With r2SCAN, we obtain for Ti4N2PSe in P-6m2 a calculated density of 5.426 g/cm³, an average nearest-neighbour interatomic distance of 2.237 Å, a lattice parameter a of 3.204 Å, a cell length c of 11.34 Å and a mean distance d_avg of the 6 nearest atoms from the N site of 2.135 Å. Calculations on Ba2MgSeO6 in Fm-3m with LDA yield a volume of 12.2 A^3/atom. Calculations on Cu2Ga2Se3S in C2 (at 4 GPa) with HISS (remark: without LO-TO splitting) yield a highest phonon wavenumber at q = 0 (without LO–TO splitting) of 377 1/cm. With MACE-MPA-0 (machine-learned potential), we obtain for Nb3B4 in Immm (-0.8% biaxial strain in the (100) plane) a lowest zone-centre optic mode frequency (negative when imaginary) of 196.8 1/cm. Calculations on Ga5N2As2Sb in R3m (+2% biaxial strain in the (0001) plane, other dimensions held) with SevenNet-0 (machine-learned potential) yield a strain energy of 6.633 meV atom⁻¹ and an average of the two in-plane principal stresses (tension taken as positive) of 2.604 GPa. With rev-vdW-DF2, we obtain for In2PAs in P3m1 (-2.4% biaxial strain in the (0001) plane) a computed energy gap of 0.00 eV. With LDA, we obtain for CdZn2S3 in Cc (at 8 GPa) a computed lowest direct bandgap of 2.157 eV. With PET-OMat-S (machine-learned potential), we obtain for ZrNbAl4 in F-43m (+1% biaxial strain in the (001) plane) a volume of 17.1 A^3/atom. With r2SCAN+rVV10, we obtain for InGaTe2 in P4/mmm a density of states within about 0.2 eV of the Fermi energy of 0.427 states/eV per atom and a mean carrier speed at the Fermi energy of 8.301 10⁵ m/s. Calculations on Y2SiGe3 in C2221 with PET-OMAD-S (machine-learned potential) yield a polycrystalline transverse sound velocity of 2.034 km/s and a Debye temperature derived from elastic moduli of 249.1 K. With PBEsol, we obtain for Al2Ni3As in R-3m (on the lattice of Mg2Ni3As) a computed energy gap of 0.00 eV. Calculations on Ba4PbO5 in I4 (+3% biaxial strain in the (001) plane) with WC yield a computed energy gap of 2.44 eV.